Q: What does r²SCAN+rVV10 give for Cd2Ga3Ge18KSr3 in R3?
A: The volume is 23.3 Å³ per atom.

Q: What does DFT-r2SCAN give for LiO3Sc2 in Cmmm?
A: The G is 119 GPa and the Young's modulus E is 292 GPa.

Task: estimate the DFT-r2SCAN result for the (01-12) surface of TiV2C3 in P-3m1.
Answer: surface energy σ 1.48 J/m²

Q: What does DFT-r2SCAN give for Ta2PbC in P63/mmc?
A: The magnetization M is 0.00 μ_B/atom.

Q: What does DFT-r2SCAN give for Ca3Ga2O12Si3 garnet?
A: The heat of formation is -3.00 eV atom⁻¹.

Task: estimate the r²SCAN+U result for Hf2MoO6 in Pbcn.
Answer: heat of formation -3.23 eV atom⁻¹

Task: estimate the HSEsol result for CsCuSe4TiZn in Pc.
Answer: calculated band-gap energy 2.66 eV

Task: estimate the DFT-r2SCAN result for LiMgN4TbW in Pc.
Answer: ε(0) 11.2

Q: What does r²SCAN+rVV10 give for NbRbS2 in P-6m2?
A: The mass per unit volume is 4.84 g/cm^3, the energy relative to competing phases is 22 meV/atom and the cohesive energy of the solid is 4.82 eV atom⁻¹.

Q: What does r²SCAN+rVV10, without spin-orbit coupling give for HgZn2SbI3 in Pmm2?
A: The electron effective mass m* is 0.21 m0.

Q: What does Boltzmann equation in PET-MAD, on a structure that the potential relaxed and DFT didn't give for MgS4Sc2 in Fd-3m (temperature: 300)?
A: The wave-like tunneling fraction of κL at 300 K from the Boltzmann transport equation with a machine learning potential is 3.28 %, the relative weight of the four-phonon channel in the scattering of phonons that carry heat, from MLIP-based Boltzmann transport at 300 K is 4.5 %, the phonon mean free path at 50% cumulative lattice thermal conductivity at 300 K (BTE, machine-learning potential) is 89.1 nm, the a-axis lattice thermal conductivity at 300 K (BTE, machine-learned potential) is 11.39 W/(m K), the MLIP-based phonon thermal conductivity in the b direction at 300 K from Boltzmann transport theory is 11.39 W/(m K) and the lattice thermal conductivity along [001] at 300 K obtained by solving the BTE with MLIP force constants is 11.39 W/(m K).

Task: estimate the r²SCAN, for the best-conducting or the mean polarisation result for Ag6Ge4Mg3O12 in C2/m.
Answer: threshold energy for interband transitions to give ε″ = 1 (most conductive or averaged polarisation) 3.48 eV and lowest plasmon energy (best-conducting or mean polarization) 2.11 eV

Q: What does DFT-r2SCAN give for AgCsIn2Te4 in P3121?
A: The mass per unit volume is 5.41 g/cm^3, the energy relative to competing phases is 84 meV/atom and the cohesive energy of the solid is 2.76 eV atom⁻¹.

Q: What does HSEsol give for As2Mg4Te in Fd-3m (remark: without LO-TO splitting)?
A: The highest optical phonon frequency at Γ is 342 cm-1.

Task: estimate the DFT-r2SCAN result for a (110) slab of BBe2CuSe4 in I-42m.
Answer: surface energy σ 0.46 J/m²

Task: estimate the r²SCAN, for the best-conducting or the mean polarisation result for ordered Mg0.2Cd0.8Cu in P4/mmm.
Answer: lowest plasmon energy (best-conducting or mean polarization) 10.58 eV

Q: What does Boltzmann equation in PET-MAD, on a structure that the potential relaxed and DFT didn't give for CaCl6Ti in R-3 (temperature: 300)?
A: The wave-like tunneling fraction of κL at 300 K from the Boltzmann transport equation with a machine learning potential is 16.00 %, the relative weight of the four-phonon channel in the scattering of phonons that carry heat, from MLIP-based Boltzmann transport at 300 K is 17.0 %, the phonon mean free path at 50% cumulative lattice thermal conductivity at 300 K (BTE, machine-learning potential) is 16.3 nm, the a-axis lattice thermal conductivity at 300 K (BTE, machine-learned potential) is 1.63 W/(m K), the MLIP-based phonon thermal conductivity in the b direction at 300 K from Boltzmann transport theory is 1.63 W/(m K) and the lattice thermal conductivity along [001] at 300 K obtained by solving the BTE with MLIP force constants is 1.88 W/(m K).

Q: What does r²SCAN+U give for HfO14W6 in P3?
A: The magnetization M is 0.00 μ_B/atom.

Q: What does DFT-r2SCAN give for a (101) slab of CuNbSi in Pnma?
A: The E_vac − EF is 4.81 eV.

Task: estimate the DFT-r2SCAN result for the (311) surface of Ag3VSe4 in P-43m (remark: may be polar).
Answer: surface energy σ 0.38 J/m²

Q: What does r²SCAN, intrinsic part, bands filled at 300 K give for CTaW in P3m1?
A: The unconventional spin Hall conductivity (r²SCAN, spin polarisation along the spin flow) is 240 ħ/e S/cm and the spin-Hall conductivity (SHC) at the r²SCAN level is -230 ħ/e S/cm.

Q: What does DFT-r2SCAN give for LiBiO3 in R3c?
A: The mass per unit volume is 7.57 g/cm^3 and the cohesive energy of the solid is 3.78 eV atom⁻¹.

Q: What does DFT-r2SCAN give for Be2O4Si in Pmn21?
A: The magnetization M is 0.00 μ_B/atom.

Q: What does DFT-r2SCAN give for ordered Na0.5Li0.5BC in Pbam?
A: The incompressibility is 140 GPa.

Task: estimate the DFT-r2SCAN result for Al3Cu2Se in R-3m.
Answer: mass per unit volume 4.64 g/cm^3, cohesive energy of the solid 3.72 eV atom⁻¹ and electronic density of states at the Fermi level N(EF) 0.318 per eV per atom

Q: What does DFT-r2SCAN give for AgAlO2 in P63/mmc?
A: The incompressibility is 175 GPa.

Q: What does an independent-particle absorption spectrum (r²SCAN, shifted to G0W0's gap) give for O24Sn13 in P42/m (gap: G0W0, wavelength: 589, thickness: 500)?
A: The calculated absorption onset relative to the band gap is 1.76 eV, the real part of the complex refractive index at 589 nm is 2.14 and the birefringence Δn at 589 nm is 0.183.

Q: What does DFT-r2SCAN give for LaB6 in Pm-3m?
A: The reflectance contrast between polarisations at 555 nm is 0 points.

Q: What does DFT-HSE06 give for B6TeO12 in R-3?
A: The calculated direct band gap is 5.76 eV.

Task: estimate the a learned potential, at 300 K with vibrations, on a structure that the potential relaxed and DFT didn't result for C4Cr3Tc2 in R3m.
Answer: finite-temperature volume V at 300 K (MLIP, vibrations included) 9.39 Å³ per atom

Q: What does Boltzmann equation in PET-MAD, on a structure that the potential relaxed and DFT didn't give for Ru2SbY in Fm-3m (temperature: 300) (remark: without scattering by electrons)?
A: The MLIP-based phonon thermal conductivity in the b direction at 300 K from Boltzmann transport theory is 12.36 W/(m K) and the lattice thermal conductivity along [001] at 300 K obtained by solving the BTE with MLIP force constants is 12.36 W/(m K).

Q: What does r²SCAN with independent particles and HSE06's gap, where absorption reaches 1 per μm give for Ba13GeO14 in P21/m (gap: HSE06, wavelength: 589, thickness: 500) (remark: 0.39 eV above the gap)?
A: The absorption onset (α = 1 μm⁻¹) is 1.50 eV.